Calculated properties

Calculations on B₄Cr₃(100) (space group Immm) (5.8 Å thick layer) with DFT (PBEsol) (remark: doubtful) yield a work function φ of 4.77 eV. Measurements on B4Cr3 (Immm) find a work function of 3.14 eV (298 K).
Calculations on NbSi₄W(010) (space group P2₁/m) (9.1 Å thick layer) with DFT (PBE) yield a work function φ of 4.08 eV.
Calculations on dimolybdenum nitride(112̄0) (space group R3̄m) (7.3 Å thick layer) with DFT-LDA yield a work function φ of 4.47 eV. In the lab, Mo2N (phase not stated) shows a work function of 5.33 eV.
With DFT-LDA, we obtain for a (001) slab of manganese monoboride (~8 Å thick, outermost Mn replaced by Co) a work function φ of 5.33 eV.
With DFT (PBEsol), we obtain for the (110) surface of Ti2AgZn (space group P4/mmm) (4.0 Å film) a work function φ of 4.03 eV.
Calculations on a freestanding sheet of MoReS₄ (space group Cm) (layer number N = 1) with PBE+D3(BJ) yield a work function φ of 4.48 eV.
With DFT (PBE), we obtain for B1 scandium monoselenide(001) (10.8 Å thick layer) a work function φ of 3.22 eV.
Calculations on GeSi₅W₃(001) (space group C2) (6.6 Å thick layer) with DFT (PBE) yield a work function φ of 4.48 eV.
Calculations on AlGaTa₂(110) (space group Pmmm) (7.0 Å thick layer) with DFT (PBEsol) yield a work function φ of 4.67 eV.
With r2SCAN meta-GGA, we obtain for IrRu(0001) (space group P3̄m1) (8.6 Å thick layer) a work function φ of 5.45 eV.
Calculations on the (110) surface of Cr (space group Im-3m) (10.0 Å film) with optB88-vdW (remark: doubtful) yield a work function φ of 5.02 eV. Experiment gives Cr (α, bcc, Im-3m) a work function of 4.5 eV.
With DFT (PBEsol), we obtain for a (101) slab of As₂BaCu₂ (film thickness ~8 Å, plane indexed on the ordered lattice) a work function φ of 4.41 eV.
With DFT (PBEsol), we obtain for the (110) surface of TiZrCN (space group P4/mmm) (11.2 Å film) a work function φ of 3.19 eV.
With DFT (PBE), we obtain for molybdenum(001) (4.7 Å thick layer) a work function φ of 4.08 eV. In experiments on it, the work function is 4.5 eV (single crystal, (001) face, thermionic emission).
With r2SCAN meta-GGA, we obtain for BFeNi(110) (space group Fmmm) (3.6 Å thick layer) a work function φ of 4.45 eV.
Calculations on CrB-type vanadium monoboride(001) (8.9 Å thick layer) with r2SCAN meta-GGA yield a work function φ of 3.94 eV.
Calculations on hcp manganese metal(0001) (space group P6₃/mmc) (12.0 Å thick layer) with DFT (PBE) (remark: doubtful) yield a work function φ of 4.94 eV. Experiment gives Mn (α, I-43m) a work function of 3.83 eV.
With r2SCAN+rVV10, we obtain for the (11-20) surface of WC-type NbN (space group P-6m2) (8.8 Å film) a work function φ of 4.25 eV. Experiment gives NbN (phase not stated) a work function of 3.92 eV.
Calculations on a freestanding sheet of BiClNb (space group P3m1) (2L) with r2SCAN meta-GGA (remark: doubtful) yield a work function φ of 3.85 eV.
With DFT (PBE), we obtain for MoNb(010) (space group Cmmm) (9.1 Å thick layer) a work function φ of 4.46 eV.
Calculations on a (110) slab of NiRu (film thickness ~9 Å, {100}-oriented with respect to the parent cubic axes, W in place of the outermost Ru) with DFT (PBEsol) yield a work function φ of 4.80 eV.
With r2SCAN meta-GGA, we obtain for Ge₂PdPt(010) (space group Pmc2₁) (18.5 Å thick layer) a work function φ of 4.75 eV.
With r2SCAN meta-GGA, we obtain for tetrapalladium sulfide(001) (space group P4̄2₁c) (5.5 Å thick layer) a work function φ of 5.18 eV.
With DFT (PBE), we obtain for Au₃In(100) (space group Pmmn) (7.1 Å thick layer) a work function φ of 4.73 eV.